At the hybrid DFT (HSE06) level, PrMn7O12 [R-3] (remark: 4f moments left out) shows a maximum absolute site-projected moment within Mn spheres of 3.57 μB. According to hybrid DFT (HSE06), NiSO4·H2O [C2/c] has a maximum absolute site-projected moment within Ni spheres of 1.75 μB. At the hybrid DFT (HSE06) level, Ba2ThIrO6 [Fm-3m] shows a maximum absolute site-projected moment within Ir spheres of 0.53 μB. According to hybrid DFT (HSE06), Na4BaCu3F12 [Im-3] has a maximum absolute site-projected moment within Cu spheres of 0.81 μB. At the hybrid DFT (HSE06) level, MgCrP4O12 [C2/c] shows a maximum absolute site-projected moment within Cr spheres of 3.17 μB. At the hybrid DFT (HSE06) level, InCrAsO6 [P4_2nm] shows a maximum absolute site-projected moment within Cr spheres of 1.76 μB. According to hybrid DFT (HSE06), Zn3Fe3(AsO4)4 [P2_1/c] has a maximum absolute site-projected moment within Fe spheres of 3.44 μB. At the hybrid DFT (HSE06) level, CuTa2(P2O7)3 [P2_1/c] shows a maximum absolute site-projected moment within Cu spheres of 0.83 μB.